Simulation summary

| Crystal | Space group | System | Method | Remark | Result |
|---|---|---|---|---|---|
| PbRuO3 | P63/mmc | on the lattice of BaRuO3 | DFT-r2SCAN | - | density of states within about 0.4 eV of the Fermi energy 0.288 states/eV per atom; spin polarization near the Fermi level -74.93 %; maximum site-projected spin moment 1.428 μB |
| FeIrO₄ | #109 | - | DFT-r2SCAN | - | density of states within about 0.4 eV of the Fermi energy 0.410 states/eV per atom; spin polarization near the Fermi level 26.61 %; maximum site-projected spin moment 3.860 μB |
| Zr₂FeAl₃ | #194 | - | LDA+SOC | not the ground state | density of states within about 0.4 eV of the Fermi energy 0.979 states/eV per atom |
| Pt₄Cu₂Se₃S₃ | #156 | - | DFT-r2SCAN | - | density of states within about 0.4 eV of the Fermi energy 0.301 states/eV per atom |
| ScAl₂GeNO | #166 | - | DFT-PBEsol | - | density of states within about 0.4 eV of the Fermi energy 0.474 states/eV per atom |
| W₂Re₂Se₅Te₃ | #156 | - | rev-vdW-DF2 | - | density of states within about 0.4 eV of the Fermi energy 0.485 states/eV per atom; spin polarization near the Fermi level 6.77 %; maximum site-projected spin moment 0.485 μB |
| Cu4MgCd3Bi4 | P-43m | - | rSCAN | - | density of states within about 0.4 eV of the Fermi energy 0.303 states/eV per atom |
| WReS₂Te₂ | #8 | under an applied pressure of 2 GPa | BEEF-vdW | - | density of states within about 0.4 eV of the Fermi energy 0.223 states/eV per atom |